rev-vdW-DF2 gives an ordered monolayer of the carboxylic acid C12H22O2 (R-COOH → RCOO* + ½ H2, R = undec-10-enyl) on bare Ru(0001) (3.97 molecules per nm², 1 per cell) (remark: this kind of calculation missed its lab check; such tilts were far too large) a cant angle of the chains from the surface normal of 45 degrees.